DFT results

Within harmonic transition-state theory on RPBE//rev-vdW-DF2, the reaction SiHI* → SiH* + I* on Si-terminated TiSi(210) (axes b < c < a) (remark: the saddle has no imaginary mode on a rigid slab) is found to have a log10 k$_{fwd}$ (s⁻¹) at 200 °C of 10.2, a log10 k$_{fwd}$ (s⁻¹) at 300 °C of 10.6, a log10 k$_{fwd}$ (s⁻¹) at 400 °C of 10.9 and a common logarithm of the rate constant of the back reaction in s⁻¹ per site, at 300 °C and unit coverages of 11.8. cubic V (vanadium) in Im$\bar{3}$m, cubic was studied in rev-vdW-DF2, where its energy of cohesion equals 5.56 eV/atom. Experimentally, it has a cohesive energy of 123 kcal/mol (298 K). Within rev-vdW-DF2, an adlayer of atomic F on Hf/N-terminated HfN(100) (1.03 nm² cell) (remark: not checked against measurements; the surface itself rearranges; the program warned about an electronic state; may be far too high, as forms that rebuild the surface were set aside) is found to have an adlayer formation energy per adsorbate at 19.5/nm², with gas-phase F$_2$ as the reference state of -4.14 eV. Within PBEsol, polar orthorhombic (Pca21) HfO$_2$ with Y on 12.5% of the cation sites and compensating vacancies on 3.12% of the O sites (stress-free, one quasi-random Hf28Y4O62 cell, uniform polarization reversal with oxygen crossing the cation planes, through Pbcm) (remark: not checked against measurements) is found to have a ferroelectric switching barrier of 176.7 meV per formula unit, an E$_{reversed}$ − E$_{initial}$ (dopants fixed in place) of 19.9 meV per formula unit and a spontaneous polarisation along c, taken as half the switched charge of 69.9 μC cm⁻². Within HSE06, a Zn atom (bonded to 4 O at 1.90 to 2.12 Å; 3.5 Å into the amorphous InGaZnO4 from the interface) in a stack of Al$_2$O$_3$ on InGaZnO$_4$ (both amorphous) (remark: one small model of the interface) is found to have a zinc partial atomic charge (IAO scheme, ground state) of 1.49 e. An O atom (bonded to 2 In, 1 Ga and 1 Zn; 3.88 Å from the defect) at an O vacancy holding one H (charge +1; as H on metal; the missing O was bonded to 2 In and 1 Zn; nearest metals Zn at 1.9 Å, In at 2.1 Å, In at 2.3 Å, Ga at 3.2 Å and Ga at 3.3 Å) in InGaZnO$_4$ quenched into the amorphous state at 270 K ps⁻¹ was studied in HSE06 on r2SCAN geometries (remark: such values missed their lab check; a learned potential made the glass), where its ¹⁷O QCC (C_Q) equals 1.83 MHz. An O atom (neighbours Ga at 1.88 Å (which has 4 O), Zn at 1.98 Å (4 O), Zn at 2.01 Å (5 O); 2.98 Å from the defect) at an O vacancy holding one H (charge +1; as H on metal; the missing O was bonded to 2 Ga and 1 Zn; nearest metals Ga at 1.7 Å, Zn at 1.8 Å, Ga at 3.0 Å, Zn at 3.5 Å and Zn at 3.5 Å) in amorphous Ga-Zn oxide (Ga:Zn = 1:5) was studied in r2SCAN (remark: such values missed their lab check; a learned potential made the glass; includes a lasting rearrangement of the glass), where its ¹⁷O QCC (C_Q) equals 5.36 MHz and its EFG asymmetry parameter η equals 0.30. Within r2SCAN+rVV10//rev-vdW-DF2, decomposition of adsorbed SiF$_2$CH$_3$ to adsorbed CH$_3$ and adsorbed SiF$_2$ on Ni/Si-terminated NiSi(111) (remark: not checked against measurements) is found to have a ΔE of reaction with adsorbates at infinite separation of -0.47 eV. Within r2SCAN+rVV10, a lone iridium (Ir) atom on free-standing monolayer h-BN with an isolated B vacancy, lattice stretched 4% in both in-plane directions (at the transition state for passing through) is found to have a distance from the sheet's mid-plane of 0.00 Å, a Q$_B$(Ir) of 0.93 e, an Ir magnetic moment (Hirshfeld) of 0.00 μB, a total magnetic moment of 0 μB, a minimum Ir–N distance of 1.84 Å and a sheet deformation energy of 0.41 eV. Within transition-state theory with Eckart tunneling on r2SCAN-D4//ωB97X-D3(BJ), the gas-phase reaction Al(CH3)3 + Si(OH)(CH3)(OSiH3)2 → Al(OSi(CH3)(OSiH3)2)(CH3)2 + CH4 (second reactant: a molecular model of a silanol beside a methyl; surface modeled: a low-k organosilicate) (remark: not checked against measurements; overstated, as the saddle lies below the reactants) is found to have a log₁₀ of the rate coefficient in cm³ molecule⁻¹ s⁻¹ at 100 °C in the high-pressure limit of -10.6, a log₁₀ of the rate coefficient in cm³ molecule⁻¹ s⁻¹ at 200 °C in the high-pressure limit of -11.8, a log₁₀ of the rate coefficient in cm³ molecule⁻¹ s⁻¹ at 300 °C in the high-pressure limit of -12.6 and a log₁₀ of the rate coefficient in cm³ molecule⁻¹ s⁻¹ at 400 °C in the high-pressure limit of -13.0. Within transition-state theory on rev-vdW-DF2//r2SCAN+rVV10, the etch step (*Ge)(*Si)SiCl2 + Cl(g) → (*Si)SiCl3 + *Ge• (Cl• breaking the Si-Ge back bond, from the Si side; once the site has reacted with 1 Cl2; Ge in place of one of the site's Si neighbours) on Si(100)-(2×1) slab fully Cl-capped at the dimers, one Cl per dimer atom (1.18 nm² cell) (remark: r2SCAN+rVV10 missed its lab check on barriers; includes the strain of a crowded layer; semilocal DFT tends to lower or remove radicals' barriers) is found to have a log10 of the first-order rate constant in s⁻¹ for reaction of the adsorbed reactant at 25 °C of 11.5, a log10 of the first-order rate constant in s⁻¹ for reaction of the adsorbed reactant at 250 °C of 11.7 and a log10 of the first-order rate constant in s⁻¹ for reaction of the adsorbed reactant at 600 °C of 11.9. Within optB88-vdW on rev-vdW-DF2 geometries, an ordered monolayer of the aminosilane C8H21NSi (O-H* + R-SiMe2(NMe2) → O-SiMe2R* + HNMe2, R = butyl) on (0001) face of α-quartz (SiO$_2$) carrying 9.7 geminal silanol groups per square nanometre (3.25 molecules per nm², 2 per cell) (remark: not checked against measurements) is found to have a ΔE$_{rxn}$ per molecule (vs uncoated surface + gas, negative if favourable) of -0.72 eV. the oxidation of the Ga–P bond in the GaP cluster model Ga(OH)$_2$(H$_2$O)-PH$_2$ by H$_2$O$_2$ in aqueous solution (3 further explicit waters, etchant at 1 mol/L, multistep oxidation) was studied in ωB97M-V/SMD//B3LYP-D4 (remark: this method missed its lab check; probably too high, as this functional overestimates saddles with a long O-O bond; includes the metal's uptake of water; the metal may hold too few waters), where its Gibbs energy of the first transition state relative to the separated reactants (P-O forms, O-O breaks and 2 H transfers, 25 °C) equals 114.3 kJ/mol. the gas-phase ion-pair formation e⁻ + ScEtCl2 → ScEtCl⁺ (rearranged) + Cl⁻ + e⁻ was studied in PBE0-D3(BJ)//ωB97X-D3(BJ) (remark: not checked against measurements), where its thermochemical threshold at 0 K equals 7.93 eV. SiF$_2$(ads) on clean Co(0001) (coverage 1.19 per nm², intact) was studied in rev-vdW-DF2, where its shortest bond length between an Si atom of the adsorbate and an Co atom of the surface equals 2.25 Å. tetragonal Ni$_2$ScSi$_2$ in I4/mmm, tetragonal was studied in HSE06 (remark: not checked against measurements), where its (ρ₀λ)_a, constant mean free path equals 11.8 ×10⁻¹⁶ Ω m², its (ρ₀λ)_c, constant mean free path equals 6.24 ×10⁻¹⁶ Ω m² and its orientation-averaged ρ₀λ figure of merit in the constant-mean-free-path approximation equals 9.12 ×10⁻¹⁶ Ω m². Within r2SCAN, an O atom (neighbours Ga at 1.85 Å (which has 4 O), Zn at 1.89 Å (4 O), In at 2.05 Å (5 O); 3.82 Å from the defect) at an O vacancy (charge +2; the missing O was bonded to 1 In and 2 Ga; nearest metals Ga at 1.7 Å, Ga at 2.1 Å, In at 2.8 Å, Zn at 3.0 Å and Ga at 3.4 Å) in a-InGaZnO (In:Ga:Zn = 1:4:1) (remark: such values missed their lab check; a learned potential made the glass) is found to have a ¹⁷O QCC (C_Q) of 5.21 MHz and an EFG asymmetry parameter η of 0.27. a neutral N atom interacting with a neutral S atom in vacuum (lowest electronic state found, spin-unrestricted) was studied in scalar-relativistic r2SCAN, where its twice the total spin projection (2S_z) at 0.35 Å equals 1, its twice the total spin projection (2S_z) at 0.4 Å equals 1, its twice the total spin projection (2S_z) at 0.45 Å equals 1, its twice the total spin projection (2S_z) at 0.5 Å equals 1, its twice the total spin projection (2S_z) at 0.6 Å equals 1 and its twice the total spin projection (2S_z) at 0.7 Å equals 3. Within r2SCAN-D4//ωB97X-D3(BJ), gaseous Mo(CO)(N2) (name: carbonyl(dinitrogen)molybdenum) (remark: not checked against measurements; a ground state's spin is unsure) is found to have an adiabatic IP of 6.74 eV, a vertical electron affinity EA_v of 1.19 eV, an adiabatic EA of 1.51 eV and a VDE (anion) of 1.58 eV. the O impurity in a Σ7 [$\bar{1}$11](321) symmetric tilt boundary of BCC W (interstitial, 2.66 solute atoms per nm²) was studied in LAK + Landauer transport (remark: the same calculation in r2SCAN missed its lab check on pure metals' clean boundaries; may not be converged), where its solute contribution to the specific grain boundary resistance equals 0.6 fΩ m², its AR equals 1.97 fΩ m², its ⟨R⟩, average electron reflection probability equals 58.8 % and its Landauer conductance per unit cross-sectional area equals 0.2985 ×10¹⁵ S/m². an isolated ZrO$_2$(111) slab of 5 cation planes built from the cubic P$\bar{4}$3m phase (with 1 HF taken up on each face per 45 Å² cell) was studied in r2SCAN on r2SCAN+rVV10 geometries (remark: not checked against measurements; the film left that phase as it relaxed, and what it became depends on the search; the bare film was held to its symmetry), where its binding energy per adsorbed HF relative to the pristine film (negative for favorable binding) equals -2.391 eV. Within r2SCAN+rVV10, one Pd atom on free-standing graphene with a six-atom hole (one ring) whose 6 rim atoms each carry one F (remark: not checked against measurements) is found to have a trans-sheet penetration energy barrier measured from the as-landed position of 1.98 eV. Within r2SCAN with semicore states, an O atom (bonded to 1 In and 3 Zn at 1.97 to 2.22 Å) in amorphous InZnO_x (In/Zn = 1/3) (defect-free, quenched sample 1) (remark: such values missed their lab check; a learned potential made the glass) is found to have a ¹⁷O QCC (C_Q) of 2.58 MHz. the reaction Rh(C2H4)(Cp)* → Rh(C2H4)* + (Cp)* on Si-terminated MnP-type RhSi(011) (axes b < a < c) was studied in harmonic transition-state theory on r2SCAN+rVV10//rev-vdW-DF2 (remark: the same calculation in rev-vdW-DF2 missed its lab check on barriers; the barrier may be far too high, as the path may not begin at the reactant's lowest pose; DFT didn't follow the whole path), where its log10 k$_{fwd}$ (s⁻¹) at 200 °C equals 6.0, its log10 k$_{fwd}$ (s⁻¹) at 300 °C equals 7.2, its log10 k$_{fwd}$ (s⁻¹) at 400 °C equals 8.0 and its common logarithm of the rate constant of the back reaction in s⁻¹ per site, at 300 °C and unit coverages equals 7.4.